First-principles data

Crystal; Method; Remark; log10 of the site-normalized backward rate constant in s⁻¹ at unit coverages, 300 °C
decomposition of surface-bound MoO(CH₃)Cl₂ to surface-bound MoO(CH₃)Cl and chlorine adatom on Mo(110); harmonic transition-state theory on optB88-vdW//rev-vdW-DF2; the same calculation in rev-vdW-DF2 missed its lab check on barriers; 7.8